Nb2Co, (101) thin film, roughly 10 Å in thickness, outermost Co sites occupied by Mn by SG4 => work function φ 4.10 eV
Mg4AgIn5 (space group P4/mmm), (110)-oriented surface, 6.8 Å thick layer by r2SCAN => work function φ 3.95 eV
CaCuPtGe2 (space group I-4m2), (100)-oriented surface, 4.2 Å thick layer by HSE12+SOC => work function φ 3.84 eV
ScVB4, (11-20) thin film, roughly 8 Å in thickness, outermost Sc sites occupied by Ti by r2SCAN => work function φ 5.10 eV
Ti3W3Al2 (space group R32), (10-10)-oriented surface, 8.2 Å thick layer by PBEsol => work function φ 4.08 eV
VCo2Ga3 (space group P4/mmm), (110)-oriented surface, 3.9 Å thick layer by r2SCAN => work function φ 4.52 eV
VAu3 (space group P4/nmm), (100)-oriented surface, 9.3 Å thick layer by r²SCAN+SOC => work function φ 4.73 eV
Ir5Co (space group P-62m), (10-10)-oriented surface, 12.1 Å thick layer by PBEsol (remark: not the ground state) => work function φ 5.10 eV
Zr2NbRh (space group P4/mmm), (110) surface, 7.0 Å film by r2SCAN => work function φ 4.18 eV
CoNi4Cu3 (space group P3m1), (11-20)-oriented surface, 4.9 Å thick layer by SOGGA => work function φ 4.49 eV
YZr5N6 (space group C2/m), (010)-oriented surface, 14.6 Å thick layer by r2SCAN => work function φ 2.59 eV
Ti3Ni3GeSi2 (space group P-62m), (10-10)-oriented surface, 5.3 Å thick layer by LDA => work function φ 3.66 eV
MgNi (space group P63/mmc), (10-10)-oriented surface, 12.9 Å thick layer by PBEsol => work function φ 3.97 eV
TaNb2VC2 (space group P3m1), (11-20)-oriented surface, 7.7 Å thick layer by rev-vdW-DF2 => work function φ 3.63 eV
WIr2In (space group P4/mmm), (110)-oriented surface, 12.1 Å thick layer by r2SCAN => work function φ 4.65 eV
Y4Ru2Ag (space group R-3m), (0001) surface, 7.7 Å film by HSE06 => work function φ 2.68 eV